Formula; Space group; Case; Method; Remark; Result
In-Ga-Zn oxide (amorphous, 3:1:1 metal atomic ratio); -; "O atom (bonded to 1 In and 3 Zn; 3.80 Å from the defect) at an O vacancy holding one H (charge +1; as H on metal; the missing O was bonded to 2 In and 1 Zn; nearest metals In at 1.8 Å, Zn at 1.9 Å, In at 2.1 Å, In at 3.3 Å and Zn at 3.4 Å)"; r2SCAN meta-GGA; "not checked against measurements; a learned potential made the glass; includes a lasting rearrangement of the glass; without the cell's charged background, about 0.2 eV higher per unit of positive charge; with the core hole its sign may differ"; "initial-state O 1s binding energy relative to the average for oxygen in the defect-free film -0.17 eV; initial-state oxygen 1s core-electron binding energy minus that of the same atom without the defect -0.02 eV"
C; Fd-3m; Sc on C's site; G0W0@r2SCAN + r2SCAN relaxation energies; "less sure for a partly filled d or f shell; a charge may not be stable; an unsure finite-size correction; the host's gap may be too narrow; a doubtful quasiparticle; not converged with the cell's size; not checked against measurements"; trap level Et − Ev (2+/+) 0.27 eV
clean GaSb(110); -; reaction In (adatom) + Ga (top layer) → In (top layer) + Ga (adatom) (an adatom's exchange into the top layer), 1.58 nm² cell; rev-vdW-DF2//r2SCAN+rVV10; not checked against measurements; "reaction barrier 0.82 eV; reverse activation barrier Ea(rev) 0.57 eV"
one gallium atom incorporated in MnP-type RhSi at the silicon lattice site 2.6 Å below the (011) surface terminated by silicon; -; lattice parameters b < a < c; rev-vdW-DF2; this method missed its lab check on pure metals; "ΔE_sub (Ga from GaH₃(g) − 3/2 H₂(g), Si to Si(s)) -0.79 eV; segregation energy ΔE_seg referenced to a like site 4.2 Å beneath the surface (negative values favour this site) -0.01 eV"
P-4m2 Si₃Ge doped with 1.5×10²¹ cm⁻³ As (4.17% of the Si sites); -; ordered alloy, periodic array of neutral dopants, site beside 2 Si and 2 Ge, at the undoped r2SCAN lattice, site symmetry mm2, no spin-orbit coupling; r2SCAN meta-GGA; "not checked against measurements; another form is close in energy, and other methods may prefer it"; "energy of the conduction valley at 0.33 of the way from Γ to Z relative to the band edge (undoped host) 0.189 eV; change on doping in the energy of the conduction valley at 0.33 of the way from Γ to Z relative to the band edge -0.046 eV"
(0001)-oriented β-Si₃N₄ covered by OH and NH species at respective areal densities of 6.0 and 6.0 per nm²; -; etch step (*N)2(*NH)Si(OH) + HF(g) + HF(g) → (*N)2SiF(OH)···*NH2 + HF(g) (HF adding across the Si-N back bond (to *NH), with a second HF as the proton's relay), in-plane cell area of 1.50 nm²; transition-state theory on RPBE//r2SCAN+rVV10; "r2SCAN+rVV10 missed its lab check on barriers; a higher saddle may lie on the way; the products lie above the transition state; the surface is metastable, as it has a lower form"; "log10 of the elementary-step rate constant in s⁻¹ from the adsorbed state at T = 25 °C -6.1; log10 of the elementary-step rate constant in s⁻¹ from the adsorbed state at T = 250 °C 1.6; log10 of the elementary-step rate constant in s⁻¹ from the adsorbed state at T = 600 °C 5.7"
amorphous HfO₂ with 6.7 OH per 100 Å² of surface; -; "reaction HfCl4 → HfCl3* + Cl* at a full inhibitor layer of butylphosphonic acid (bound by BuPO3H2 + OH* → PC4H10O3* + H2O; 3.3 per nm²), 1.19 nm² supercell, gas pressure 10 Pa"; transition-state theory on optB88-vdW//r2SCAN+rVV10; "not checked against measurements; a lower path may exist; from a constrained structure, not a true saddle; one patch of a glass that a learned potential made; the product can fall back, so it assumes a further step that takes 1 s; the top may be a constrained point on the way into the layer; with estimated vibrations"; "log10(net TOF / s⁻¹) at 150 °C, without competing reactions -0.7; log10(net TOF / s⁻¹) at 250 °C, without competing reactions -2.4; log10(net TOF / s⁻¹) at 350 °C, without competing reactions -4.2"
splitting of Co(CH₂CCH₂)(CO)₃* into co-products Co(CH₂CCH₂)(CO)₂* and CO* on the (0001) face of cobalt; -; -; rev-vdW-DF2; -; "Co–O distance in the transition state, breaking bond 2.70 Å; transition-state imaginary-mode wavenumber with immobile slab atoms, sign dropped 79 cm⁻¹; net atomic Bader charges summed over the adsorbate in the transition state -1.75 e; ZPE correction to the forward barrier -0.03 eV"
O vacancy in the vicinity of the a-InGaZnO₄/a-Al₂O₃ interface; -; mixed Ga/In/Zn coordination (1/2/1), 2.5 Å inside a-InGaZnO₄ from interface 2; HISS; "one site in one model; shallow levels aren't counted; a nearby site is lower; a lower state of another sort isn't counted; a lower structure may be missing"; "stable charge state at the VBM of amorphous InGaZnO₄ 2 e; charge state of lowest formation energy at the conduction band minimum of amorphous InGaZnO₄ 0.00 e"
CrB-type calcium monosilicide; -; -; TASK; not checked against measurements; "a-axis ρ₀λ figure of merit in the constant-mean-free-path approximation 41.2 ×10⁻¹⁶ Ω m²; ρλ along the b axis at constant λ 69.7 ×10⁻¹⁶ Ω m²; ρλ along the c axis at constant λ 25.6 ×10⁻¹⁶ Ω m²; directionally averaged resistivity–mean free path product, constant-λ approximation 38.6 ×10⁻¹⁶ Ω m²"
adlayer of Cp on Si-terminated tetragonal MoSi2(112); -; A = 1.65 nm²; rev-vdW-DF2; the surface itself rearranges; "work function for an areal density of 5.4 adsorbates per nm² 4.24 eV; Bader net charge per adsorbed species (mean) at 5.4/nm² -0.62 e"
isolated slab with 3 metal-atom layers built from bulk antipolar Pbca ZrO₂ in the (201) orientation; -; indexed with a = 10.1 Å, b = 5.3 Å, c = 5.1 Å, no adsorbates; r2SCAN+rVV10; "not checked against measurements; the film left that phase as it relaxed, and what it became depends on the search"; mean interplanar spacing of cation planes 1 and 2 over both film surfaces, indexed from each surface inwards 1.644 Å
aluminum- and silicon-doped Pca2_1 Hf₀.₅Zr₀.₅O₂ with the two dopants on 12.5% and 6.25% of the cation sites respectively and 3.12% of the O sites vacant for charge compensation; -; zero external stress, random alloy modelled by one Hf₁₃Zr₁₃Al₄Si₂O₆₂ SQS; DFT (PBEsol); "not checked against measurements; uncertain, as one strain is very soft"; "polycrystalline bulk modulus in the Hill approximation 136 GPa; shear modulus (Voigt–Reuss–Hill average) 53 GPa"
In-Ga-Zn oxide (amorphous, 1:3:2 metal atomic ratio); -; "O atom (bonded to 1 In and 2 Ga; 2.46 Å from the defect) at an O vacancy (charge 0; the missing O was bonded to 1 In and 3 Ga; nearest metals Ga at 1.4 Å, Ga at 1.5 Å, Ga at 2.4 Å, In at 2.4 Å and Ga at 3.2 Å)"; r2SCAN meta-GGA; "such values missed their lab check; a learned potential made the glass"; "C_Q (e²qQ/h) of ¹⁷O 4.60 MHz; asymmetry parameter η of the electric field gradient tensor 0.56"
single Mo adatom on monolayer MoS2 under 3% of biaxial tension; -; -; r2SCAN+rVV10; -; "shortest interatomic distance to S at the top of the lowest hopping barrier 2.48 Å; height h at the TS of the most favorable hop, above the top atom of the clean surface 1.83 Å; QTAIM (Bader) charge at the saddle point of the lowest-barrier hop 0.69 e; magnitude of the Hirshfeld atomic spin population N↑ − N↓ of the adatom at the easiest hop's saddle point 4.50 Bohr magnetons"
gaseous MgCp(NCO); -; name: (cyclopentadienyl)(isocyanato)magnesium; ωB97X-D3(BJ); -; "distance between the central Mg atom and a coordinating C atom 2.290 Å; Mg–N separation 1.885 Å; Cp(centroid)–Mg–N angle 180 deg"
4H-silicon carbide; -; La incorporated on the Si sublattice (La_Si), 1×10²⁰ cm⁻³ defects of charge -1 on quasi-cubic Si sites of the 4H lattice, ignoring scattering by free carriers; PBEsol (partly with r2SCAN force constants) + T-matrix and Boltzmann transport; "the same calculation in r2SCAN missed its lab check on dopants that give free carriers; from a small supercell, whose images affect the defect strongly"; "avg. phonon-defect scattering rate (ΔM only, f = 2 THz) 1.8 ns⁻¹; avg. phonon-defect scattering rate (ΔM only, f = 3 THz) 17 ns⁻¹; avg. phonon-defect scattering rate (ΔM only, f = 4 THz) 180 ns⁻¹; avg. phonon-defect scattering rate (ΔM only, f = 6 THz) 170 ns⁻¹; avg. phonon-defect scattering rate (ΔM only, f = 8 THz) 64 ns⁻¹; avg. phonon-defect scattering rate (ΔM only, f = 12 THz) 65 ns⁻¹"
gas-phase dissociative ionization e⁻ + InMe(iBu) → InMe⁺ + iBu + 2 e⁻; -; -; ωB97M-V//ωB97X-D3(BJ); not checked against measurements; reaction threshold energy from thermochemistry at 0 K 8.39 eV
melt-quenched amorphous InGaZnO₄ (quench rate 3 K/ps); -; "Ga atom (with a share of the trapped electrons; neighbours O at 1.87, 1.93 and 1.98 Å; nearest metal Zn at 2.39 Å; 4.47 Å from the defect) at interstitial H (charge -1; as a hydroxyl; nearest metals Ga at 2.4 Å, Zn at 2.5 Å, Zn at 2.6 Å, In at 2.7 Å and In at 2.8 Å)"; HSE06 on r2SCAN geometries; "such values missed their lab check; a learned potential made the glass; metals trap two of the electrons, and in HSE06 such forms are almost never as stable as charge +1; includes a lasting rearrangement of the glass"; "⁷¹Ga quadrupole coupling C_Q (eQV_zz/h) -22.5 MHz; asymmetry parameter η of the electric field gradient tensor 0.68"
isolated neutral Fe–Bi diatomic system; -; lowest state found, impact parameter b = 0, vs. Ecm; scalar-relativistic r2SCAN; "not checked against measurements; lacks spin-orbit coupling, which matters here"; "classical turning point at 1 eV 1.967 Å; classical turning point at 3 eV 1.862 Å; classical turning point at 10 eV 1.668 Å; classical turning point at 30 eV 1.436 Å; classical turning point at 100 eV 1.156 Å; classical turning point at 300 eV 0.904 Å"
alpha-beryllium oxide; -; Y incorporated on the Be sublattice (Y_Be), using elemental reference phases for the atomic chemical potentials; r2SCAN with HSE06 band edges; not checked against measurements; "formation energy (EF = Eg/2) 3.73 eV; most stable charge state with the Fermi level at midgap 1 e"
aqueous-phase conversion of [In(H₂O)₆]³⁺ to [In(C₄H₄O₅)(H₂O)₃]⁺ by uptake of C₄H₄O₅²⁻ and loss of 3 H₂O; -; ligand, in any protonation state: L-malate; DLPNO-CCSD(T)/CBS//B3LYP-D4 plus ωB97M-V/SMD solvation with no outer waters; "the same calculation in ωB97M-V/SMD missed its lab check; the method's mean absolute error on like measurements is 9.5 log units"; lg K for complex formation at 25 °C 22.4
cyclo[C(CH₂CH₃)CH₂CH₂CH₂CH₂](ads) → cyclo[C(CH₂CH₃)CH₂CH₂CH₂CH](ads) + H(ads) over Si-terminated NiSi₂ (111); -; -; harmonic transition-state theory on r2SCAN+rVV10//rev-vdW-DF2; the same calculation in rev-vdW-DF2 missed its lab check on barriers; "log10 k_fwd (s⁻¹) at 200 °C -1.4; log10 k_fwd (s⁻¹) at 300 °C 1.2; log10 k_fwd (s⁻¹) at 400 °C 3.1; log10(k_rev/s⁻¹) at 300 °C, per site at unit coverages 3.2"
AlMe3 on F-terminated Si(100)-(2×1) with one F per dimer atom; -; intact molecule, surface coverage 0.85 nm^-2; rev-vdW-DF2//r2SCAN+rVV10; "not checked against measurements; counts from the monomer, though the vapour can be largely dimers; at best metastable, as a reacted form is lower in r2SCAN+rVV10"; binding energy to the surface (negative if bound) -0.47 eV